Simulation summary

| Crystal | Symmetry | Method | Result |
|---|---|---|---|
| IrSe2F | #160 | r2SCAN+rVV10 | conduction-band density-of-states effective mass 5.6 m₀; 300 K effective density of conduction-band states NC 3.3e+20 cm^-3; ΔE to next CB 1.29 eV; valence-band hole effective mass 1.7 m₀; DOS effective mass m*_DOS (holes) 6.5 m₀; valence band effective density of states Nv at 300 K 4.1e+20 cm^-3 |
| silver lead fluoride AgPbF6 | #2 | r2SCAN shifted to the HSE06 gap | n(589 nm) at 53° from the b axis 1.70; refractive index at 589 nm in a direction 24° from the a axis 1.80; refractive index n for 589 nm light polarised almost normal to the a–b plane 1.86 |
| BaPt4Al4 intermetallic | #87 | r2SCAN meta-GGA | formation energy per atom -1.0 eV atom⁻¹ |
| lithium copper tantalum oxide Li4CuTaO6 | #5 | r2SCAN meta-GGA | effective mass of electrons 15.00 m₀ |
| Zr3Te | P21/m | r2SCAN meta-GGA | formation energy per atom -0.5 eV atom⁻¹ |
| Mg2Co5B4 | Fmmm | r2SCAN meta-GGA | L* 75; color coordinate a* 1; CIE b* 5; chroma C* 5 |
| CdBr2·2H2O | #12 | r2SCAN+rVV10 | abs(CQ) for Br 87.9 MHz; position of the highest-frequency peak in the bromine NQR spectrum 45.9 MHz |
| CrLi6O5Br | #119 | r2SCAN+U shifted to the HSE06 gap | refractive index n (λ → ∞) 1.80; ε_inf 3.25; RI at 589 nm 1.85; direct absorption onset at α = 1 μm⁻¹ 2.46 eV; calculated excess of the optical onset over the energy gap 0.13 eV; direct absorption onset at α = 10 μm⁻¹ 4.15 eV |